Computed values

## AlN, Cr atom occupying an Al lattice site, charge q = 0, 2S = 3, direction-averaged
r2SCAN + T-matrix and Boltzmann transport results
remark: this method missed its lab check; leaves out scattering by the defect's spin or reorientation
threshold defect concentration (lowering the lattice thermal conductivity at 300 K by 10%): 3.7e+18 cm⁻³
threshold defect concentration (lowering the lattice thermal conductivity at 300 K by 50%): 6.2e+19 cm⁻³